Computed values

hexagonal TaSiC2 in P63mc, (10-10) face, 5.6 Å film; GGA-PBE; work function 4.2 eV
orthorhombic intermetallic PtNi3 in Cmmm, Cu incorporated on the Ni sublattice (next to 8 Ni and 4 Pt), 16.7% Cu; GGA-PBEsol; a 5.108 Å; lattice parameter b 7.104 Å; lattice parameter c 2.615 Å; average distance from the dopant site to its 12 nearest neighbors 2.560 Å; relative change in mean atomic volume 0.896 %
orthorhombic CrB, (001) face, 11.6 Å film; r²SCAN; total magnetic moment per atom 0.2 Bohr magnetons per atom
trigonal Mg3SSeTe in P3m1, Al incorporated on the Mg sublattice (next to 1 S and 3 Se), 1 in 12; MACE-MPA-0 (machine-learned potential); substitutional energy 1.7 eV
hexagonal WTiS2Te2 in P-6m2, neutral S on the W site, 24-atom cell, from the pure elements; GGA-PBE (remark: doubtful: it includes the strain energy of another functional's geometry); formation energy E_f 1.6 eV
monoclinic zinc tantalum oxide ZnTa2O6 in C2, (001) face, 17.5 Å film; GGA-PBE; VBM depth below vacuum 6.0 eV
tetragonal titanium chromium nitride TiCrN2 in P4/mmm, Ni incorporated on the Cr sublattice, 1 in 8; r²SCAN; substitutional energy 1.7 eV
tetragonal ordered Ge0.5Si0.5S2 in I-4; HSE06@PBE; computed width of the largest electronic gap close to EF 3.411 eV; computed gap between the highest occupied and lowest unoccupied levels 3.411 eV
CsCl-type TaMo, (110) face, 18.1 Å film; GGA-PBE (remark: doubtful: it includes the strain energy of another functional's geometry); surface energy 2.7 J m-2
In5N2As3 in R3m; PET-OMAD-S (machine-learned potential); lowest ω_opt(Γ) (< 0 if imaginary) 27.42 cm⁻¹
AuO2 in I41/amd; GGA-PBEsol; volume per atom 14 Å^3/atom
B2 PdCu in Pm-3m, (110) face, 10.7 Å film; GGA-PBE; surface energy 1.4 J m-2
Mg3P2 in Pn-3m, (111) surface, 3.5 Å film; GGA-PBE; surface energy 0.5 J m-2
hexagonal tantalum molybdenum sulfide TaMoS4 in P-6m2; r2SCAN+rVV10; K0 57 GPa
titanium molybdenum telluride TiMoTe4, atomically thin sheet; r²SCAN (remark: doubtful); work function 5.1 eV
NbSiC2 in P63mc; GGA-PBEsol (remark: doubtful: it includes the strain energy of another functional's geometry); formation enthalpy 0.1 eV atom⁻¹